First-principles data

compound, symmetry, theory, states at the Fermi level per eV per atom of its element (Ca 3d), states at the Fermi level per eV per atom of its element (Ir 5d), states at the Fermi level per eV per atom of its element (Ge 4s), states at the Fermi level per eV per atom of its element (Ge 4p)
Ca2IrGe3, "Fmmm, #69", r²SCAN, 0.32, 0.83, 0.017, 0.48